With r2SCAN meta-GGA, we obtain for AsHfSi (space group P4/nmm) an intrinsic resistivity at 300 K of 18.2 uOhm cm. Calculations on C6FSr (space group P6_3/mmc) with r2SCAN meta-GGA yield an intrinsic resistivity at 300 K of 8.0 uOhm cm.